Calculations on the gas-phase reaction SbBr3 + H2O → SbBr2(OH) + HBr with r2SCAN-D4//PBE0-D3(BJ) (remark: not checked against measurements) yield an enthalpy change of the reaction at 298 K of 50.7 kJ/mol.
Calculations on adsorbed NH3 on the hydroxylated (001) surface of monoclinic HfO2, with 7.6 bridging OH groups per nm² (adsorbed without dissociation, 0.95/nm²) with r2SCAN+rVV10 (remark: not checked against measurements) yield an adsorption energy, negative when adsorption is favourable of -1.19 eV.
Calculations on O3 on mono-Cl-terminated Ge(100)-(2×1), both dimer atoms carrying one Cl each (adsorbed without dissociation, 0.78/nm²) with ωB97M-V//r2SCAN+rVV10 (remark: not checked against measurements; distant slab atoms move, so it may depend on the cell's size; at best metastable, as a reacted form is lower in r2SCAN+rVV10; a bond of the surface opens) yield an adsorption energy, negative when adsorption is favourable of -1.94 eV.
With r2SCAN+rVV10, we obtain for wurtzite AlN with Sc on 8.33% of the cation sites ((0001) film at +1% biaxial strain, one quasi-random Al44Sc4N48 cell, uniform polarization reversal through the layered hexagonal structure) (remark: not checked against measurements) a polarisation switching barrier of 304.0 meV per formula unit and an energy of the polarization-reversed state with respect to the starting state, for a fixed dopant arrangement of 0.0 meV per formula unit.
With harmonic transition-state theory on RPBE//rev-vdW-DF2, we obtain for the reaction cyclo[C(C(C)(CH))CHCHCCHCH]* → CHCHC(C(C)(CH))CHCHC* on Ru(10-11) a decadic logarithm of the forward rate coefficient in s⁻¹ at 200 °C of 2.8, a decadic logarithm of the forward rate coefficient in s⁻¹ at 300 °C of 4.7, a decadic logarithm of the forward rate coefficient in s⁻¹ at 400 °C of 6.0 and a log10(k_−1/s⁻¹), reverse step, T = 300 °C of 1.3.
Calculations on substitutional hafnium on the silicon site (HfSi) in quartz (SiO2) (P3221) (ground-state configuration in each charge state) with HSE06 (remark: not checked against measurements) yield a formation energy relative to the unstrained crystal at -1.5% hydrostatic volume strain, defect charge 0 of 72 meV, a formation energy relative to the unstrained crystal at +1.5% hydrostatic volume strain, defect charge 0 of -68 meV, a formation energy at -2% (001) biaxial strain relative to the unstrained crystal, q = 0 of 182 meV, a formation energy at +2% (001) biaxial strain relative to the unstrained crystal, q = 0 of -164 meV, a formation energy at -1% strain under [100] uniaxial stress relative to the unstrained crystal, charge state 0, energetically most favourable orientation of -11 meV and a formation energy at +1% strain under [100] uniaxial stress relative to the unstrained crystal, charge state 0, energetically most favourable orientation of -70 meV.
Calculations on the reaction Mo(CH3)Cl* → Mo(CH3)* + Cl* on Mo(321) with r2SCAN+rVV10//rev-vdW-DF2 (remark: this method puts whole depositions too far uphill) yield an energy of reaction with all species adsorbed separately of -0.38 eV.
Calculations on an isolated neutral F–Lu atom pair (lowest unrestricted SCF solution located) with scalar-relativistic r2SCAN yield a number of excess majority-spin electrons at a distance of 0.2 Å of 0.00, a number of excess majority-spin electrons at a distance of 0.25 Å of 0.00, a number of excess majority-spin electrons at a distance of 0.3 Å of 0.00, a number of excess majority-spin electrons at a distance of 0.35 Å of 0.00, a number of excess majority-spin electrons at a distance of 0.4 Å of 2 and a number of excess majority-spin electrons at a distance of 0.8 Å of 2.
With r²SCAN, we obtain for an interstitial Ga in p-OSG (SiCOH), CH3/Si = 2/3 (q = 0, average of the lowest-energy sites of the cells) (remark: this method missed its lab check; the glass is a bond-switching model) a first-neighbour distance of the Ga atom of 2.76 Å.
With rev-vdW-DF2, we obtain for an adatom of Hf on free-standing monolayer 2H-WS2 (remark: the same atoms are lower as another defect; not checked against measurements) a binding energy of the free neutral atom to the sheet (positive if bound) of 2.05 eV.
Calculations on the dissociation step O2(a) → 2 O(a) over Ir(111) with an adlayer of 2.9 CH2CHCH2 per nm² (1.03 nm² surface supercell) with rev-vdW-DF2 yield a d_TS(O–O) of the breaking bond of 1.67 Å, an abs(ν_imag) at the TS, rigid slab of 358 1/cm, a q_ads(TS), net Bader charge of -0.97 e and an E_ZPE(TS) − E_ZPE(IS) of -0.03 eV.
With ωB97X-D3(BJ), we obtain for gaseous CH2FCHF2⁻ (doublet, in loosely held pieces, anion of: 1,1,2-trifluoroethane) (remark: the ion is at best metastable) a Hirshfeld q_min(F) of -0.67 e, a maximum Hirshfeld atomic charge q_max(F) of -0.15 e and a Hirshfeld spin population per F atom of 0.02.
Calculations on V_O–F complex near the a-Al2O3/a-InGaZnO4 interface (6.6 Å deep in a-InGaZnO4, measured from interface 2) with HSE06 (remark: one site in one model; includes a wider rearrangement of the stack; not checked against measurements) yield an E_bind (> 0 if bound) relative to interstitial F 6.3 Å into amorphous InGaZnO4, E_F at CBM (a-InGaZnO4) of 1.22 eV.
Calculations on BaPtSi3 (I4mm) (r2SCAN structure) with r²SCAN yield an average Fermi velocity of 7.40 ×10⁵ m/s.
With r²SCAN, we obtain for a Ga atom (neighbours O at 1.87, 1.87 and 1.91 Å; H at 1.51 Å; nearest metal In at 2.96 Å; 1.51 Å from the defect) at an O vacancy holding one H (charge -1; as H on metal; the missing O was bonded to 2 In and 1 Ga; nearest metals Zn at 1.7 Å, In at 2.0 Å, In at 2.5 Å, Zn at 3.0 Å and Ga at 3.5 Å) in a-InGaZnO4 (cooling rate 270 K/ps) (remark: such values missed their lab check; a learned potential made the glass; it may ionize in a larger cell; metals trap two of the electrons, and in HSE06 such forms are almost never as stable as charge +1) a ⁷¹Ga NMR quadrupolar coupling parameter C_Q of -39.0 MHz and a quadrupole asymmetry parameter η of 0.33.
Calculations on MoCl5 adsorbed on a-TiO2 (4.1 OH/nm²) (1.46 nm² surface unit cell) with transition-state theory on r2SCAN+rVV10 (remark: not checked against measurements; includes a surface proton's move; one patch of a glass that a learned potential made) yield an Arrhenius activation energy of molecular desorption at 250 °C of 1.40 eV, a log10 of the prefactor of molecular desorption in s⁻¹ at 250 °C of 18.3, a log10 of the molecular desorption rate constant in s⁻¹ at 150 °C of 1.6, a log10 of the molecular desorption rate constant in s⁻¹ at 250 °C of 4.8, a log10 of the molecular desorption rate constant in s⁻¹ at 350 °C of 7.0 and a log10 of the molecular desorption rate constant in s⁻¹ at 450 °C of 8.5.
With transition-state theory on optB88-vdW//r2SCAN+rVV10, we obtain for the reaction Hf(OtBu)4 → Hf(OtBu)3* + OtBu* (Hf(OtBu)4 = tetrakis(tert-butoxo)hafnium) on clean copper (111) surface (supercell area 1.48 nm², p_gas = 10 Pa) (remark: r2SCAN+rVV10 missed its lab check on sticking probabilities; crowded by its periodic images; the product can fall back, so it assumes a further step that takes 1 s) a log10 of net reaction events per site per second at 150 °C, disregarding competing reactions of 3.6, a log10 of net reaction events per site per second at 250 °C, disregarding competing reactions of 0.0, a log10 of net reaction events per site per second at 350 °C, disregarding competing reactions of -2.5 and a log10 of net reaction events per site per second at 450 °C, disregarding competing reactions of -4.3.
Calculations on the reaction Si-H* + AlCl3 → Si-AlCl2* + HCl (ligand exchange on a hydrogen-ended surface) on H-terminated Si(100)-(2×1) with one H per dimer atom (surface cell area 1.18 nm²) with r2SCAN+rVV10 yield a R(H-Cl) in the transition-state geometry, new bond of 1.43 Å, a R(Al-Si) in the transition-state geometry, new bond of 2.49 Å, a transition-state interatomic distance of the Si–H bond broken in the reaction of 2.14 Å, a transition-state interatomic distance of the Al–Cl bond broken in the reaction of 2.39 Å and a lower limit of the transition-state imaginary frequency of 443 1/cm.
With PBEsol, we obtain for diffusion of the Ti vacancy along the coincidence interface of C54 TiSi2(001) with bcc Ta(110) (matched at 6:15 surface cells, rotated by 10.7°, Ta strained by 1.6% and 0.2%, with a the shortest axis and c the longest) (remark: the same calculation in r2SCAN missed its lab check; an idealized interface; may depend on the cell's width) a diffusion barrier along [110] of 2.60 eV, an in-plane migration barrier perpendicular to [110] of 2.60 eV, a minimum migration barrier over directions, relative to the bulk value of -1.24 eV and a migration barrier in the easiest direction minus the bulk's, plus the segregation energy of -3.54 eV.
With LDA, we obtain for Ce-doped tetragonal ZrO2 (P42/nmc) with 6.25% of the cation sites substituted (epitaxially strained to the (111) plane of the polar phase at +1% biaxial strain, in its own lowest-energy orientation, single Zr30Ce2O64 SQS) (remark: the same calculation in r2SCAN+rVV10 missed its lab check) a mean static relative permittivity at constant strain of 43.3, a static ε_zz at fixed strain, z along the film normal and the fourfold axis at about 55° to z of 34.8, a smallest principal component of the clamped static dielectric tensor of 21.0, an ε_2^S (static, ε_1^S ≤ ε_2^S ≤ ε_3^S, principal values) of 45.7 and a largest principal static ε_r at constant strain of 63.2.
With r2SCAN+rVV10, we obtain for the P21/c monoclinic phase of HfO2 with Gd dopants on 3.12% of cation sites and Nb co-dopants on 3.12% (σ = 0, single SQS configuration, Hf30GdNbO64) (remark: not checked against measurements) a mean optical dielectric constant of 4.64.
Calculations on the band of the antisymmetric C-H stretch of CH3 bonded to C (6 modes per cell) at the reacting site after the step Hf(NEtMe)4 → Hf(NEtMe)3* + NEtMe* on bare β-Si3N4(0001) (1.5 nm² cell) with PBEsol (remark: the product may have lower forms) yield an average bond length for the stretching mode of 1.103 Å.
With rev-vdW-DF2, we obtain for the band of the C-C stretch of CH3 bonded to C (mixed with the rock of CH3 bonded to C; one mode per cell) at the reacting site after the step AsH2C(CH3)3(g) → AsHC(CH3)3* + H* (at two bonded surface atoms (bare Al and bare As)) on clean AlAs(110) (1.4 nm² cell) (remark: not checked against measurements; the product may have lower forms) an IR intensity per cell with the field normal to the surface of 0.6 km/mol.
With r2SCAN+rVV10, we obtain for F on the Se sublattice in 2D Janus MoSSe (2H, free-standing monolayer) (remark: not checked against measurements) an E_f(q = 0), F2 gas and solid Se references of -1.07 eV.